Calculated properties

Within r²SCAN+rVV10, samarium ditelluride (SmTe₂) in P4/nmm (remark: 4f levels left out) is found to have a theoretical band gap of 0.0 eV. Within DFT (r2SCAN), Ta4As3Te in P-6m2 is found to have a theoretical band gap of 0.0 eV.